DFT results

At the DD-r²SCAN level, Pd on Si's site next to interstitial H in diamond cubic Si (space group Fd-3m) (net spin 0 μB at charge +1 and 1 μB at charge 0) shows a transition level above valence band (+1/0) of 0.41 eV and a transition level below conduction band (+1/0) of 0.73 eV.
At the r2SCAN level, N substituting for O neighboring a vacant O site (N_O–Va_O) in cubic scandium oxide (charge -1, atom: Sc with 1 N at 2.10 Å and 4 O at 2.12 to 2.20 Å, 2.1 Å from the defect) (remark: leaves out electrons in basins with no nucleus) shows a Bader charge of Sc (ground state) of 1.84 e and a change in the Bader charge of Sc (from the perfect crystal) of -0.23 e.
According to RPBE, interstitial carbon in the asymmetric Σ75 52.2° grain boundary (3 -4 0)/(2 -11 10) of body-centred cubic molybdenum (site 118 of 140, sorted from most to least stable with an ML potential, 0.67 solute atoms nm⁻²) (remark: not checked against measurements) has a segregation energy from its most stable site in bulk Mo (negative if bound) of -0.20 eV.
At the harmonic transition-state theory on r²SCAN+rVV10//rev-vdW-DF2 level, C–C bond cleavage in C2* to give 2 C* on Ru(10-15) (remark: the same calculation in rev-vdW-DF2 missed its lab check on barriers) shows a log10 of the forward rate constant in s⁻¹ (200 °C) of -6.2, a log10 of the forward rate constant in s⁻¹ (300 °C) of -2.9, a log10 of the forward rate constant in s⁻¹ (400 °C) of -0.6 and a log10 of the backward rate constant in s⁻¹ (300 °C, per site at unit coverages) of -2.3.
According to RPBE, Heusler Pd2ScAl (space group Fm-3m) (remark: not checked against measurements; the lattice has imaginary phonons at 295 K in one or more functionals) has a ballistic conductance per area (across the (001) plane) of 0.676 ×10¹⁵ S/m², a ballistic conductance per area (across the (110) plane) of 0.768 ×10¹⁵ S/m², a ballistic conductance per area (across the (111) plane) of 0.830 ×10¹⁵ S/m² and a ballistic conductance per area (mean over all planes) of 0.763 ×10¹⁵ S/m².
At the r²SCAN+rVV10 level, layer-ordered yttrium-substituted HfO2 in the polar oIII phase (Pca2_1, 12.5 cat.% dopant filling consecutive cation planes in turn normal to a, compensated by V_O on 3.12% of the O sublattice) (Hf28Y4O62 cell at its equilibrium lattice parameters) shows a mean Bader charge of Y of 2.24 e, a mean Bader charge of Hf of 2.72 e and a mean Bader charge of O of -1.37 e.
According to r²SCAN on r²SCAN+rVV10 geometries, a surface Hf atom (bonded to 6 O, and to N of the adsorbate; 3.3 Å below the adsorbate-free surface's top heavy atom) beside intact adsorbed N2O on am-HfO2 with a surface OH concentration of 6.7 per nm² (coverage 0.84 × 10¹⁴ cm⁻²) (remark: one small patch, and a learned potential made the glass) has a Bader charge of Hf (ground state) of 2.61 e and a Bader charge of Hf (with the core hole, counting its charge) of 2.75 e.
At the HSE06 level, a nitrogen–silicon divacancy (Va_N–Va_Si) in beta-silicon nitride (charge 0, spin 1/2, on the N site with 3 Si at a mean 1.73 Å, about Cs symmetry, nucleus: Si with 4 N at 1.70 to 1.77 Å, 3.41 Å from the atom with the most spin, mean of 2 alike) shows a net spin on the atom (in its Voronoi cell) of 0.000 electrons.
At the r2SCAN level, an interstitial Ge atom in amorphous hydrogenated silicon carbonitride, a-SiCN:H, containing 39 at.% H (total charge +1, E_F halfway between the band edges, sample mean over cells with the metal at each cell's lowest-energy site) (remark: not checked against measurements; the glass is a bond-switching model) shows a solution energy (against bulk Ge) of 2.61 eV and a solution energy (against a free Ge atom) of -1.26 eV.
According to LAK on r²SCAN geometries, an H atom (neighbours In at 1.86 Å (which has 5 O), In at 2.34 Å (5 O); nearest O at 2.67 and 2.82 Å) at an O vacancy holding one H (charge +1; as H on metal; the missing O was bonded to 3 In; nearest metals In at 2.3 Å, In at 2.7 Å, In at 2.8 Å, In at 2.8 Å and In at 3.6 Å) in amorphous In2O3 (remark: such values missed their lab check, which had only other elements; a learned potential made the glass) has a quadrupole coupling C_Q of ²H of 0.038 MHz and a field-gradient asymmetry η of 0.37.
At the r²SCAN+rVV10 level, Pca2₁ Hf0.5Zr0.5O2 with 3.12% Be on cation sites, compensated by vacancies on 1.56% of O sites (zero pressure, single Zr16Hf15BeO63 SQS realization, lowest switching path found with all atoms free to move independently, 32 f.u.) shows a volume per cation site (at the transition state) of 33.50 Å³ and a computed band gap (at the transition state) of 4.37 eV.
According to harmonic transition-state theory on r²SCAN+rVV10//rev-vdW-DF2, the reaction Ru(acac)3* → Ru(acac)2* + acac* on Al-terminated RuAl(100) precovered with 1.2 acac per nm² (1.61 nm² cell, acac: acetylacetonate) (remark: the same calculation in rev-vdW-DF2 missed its lab check on clean surfaces' barriers; the path may rise further; any barrier to entering the layer is left out; only an estimate, as no saddle converged; may be too fast, as any rise to the separated fragments isn't counted) has a log10 of the reaction probability per collision from the gas (300 °C, if the layer doesn't block it) of 0.0.
According to ωB97X-D3(BJ), gaseous SnMe(OMe)⁻ (doublet, anion of: methoxo(methyl)tin) has a zero-point energy of 2.044 eV.
According to harmonic transition-state theory on RPBE//rev-vdW-DF2, the decomposition of surface-bound CCHCH2CH(O)CHC to surface-bound CCHCH(O)CH2CC and hydrogen adatom on W(110) has a log10 of the forward rate constant in s⁻¹ (200 °C) of 7.7, a log10 of the forward rate constant in s⁻¹ (300 °C) of 8.7, a log10 of the forward rate constant in s⁻¹ (400 °C) of 9.3 and a log10 of the backward rate constant in s⁻¹ (300 °C, per site at unit coverages) of 0.5.
According to optB88-vdW//r²SCAN+rVV10, the reaction Mo(C6H6)2 → C12H11Mo* + H* (by C-H scission, on the surface's metal atoms) at a full inhibitor layer of acetic acid (bound by AcOH → C2H3O2* + ½ H2; 5.6 per nm²) on clean TiN(100) (simulation cell cross-section 1.78 nm²) (remark: not checked against measurements; a structure isn't fully relaxed; from a constrained structure, not a true saddle) has a transition-state energy (relative to the separated reactants) of 3.89 eV and a shift of the transition-state energy by the inhibitor (inhibited less uninhibited surface, each at its best site) of 3.58 eV.
According to LAK + Boltzmann transport with a constant relaxation time, SrTl2 (space group P63/mmc) (r2SCAN-relaxed structure) (remark: the same calculation in r2SCAN missed its lab check on Hall coefficients for a constant mean free path) has an ordinary weak-field Hall coefficient at 295 K (negative if electron-like) (field along a) of -31.1 ×10⁻¹⁰ m³/C, an ordinary weak-field Hall coefficient at 295 K (negative if electron-like) (field along c) of -23.3 ×10⁻¹⁰ m³/C and an ordinary weak-field Hall coefficient at 295 K (negative if electron-like) (averaged over directions) of -28.5 ×10⁻¹⁰ m³/C.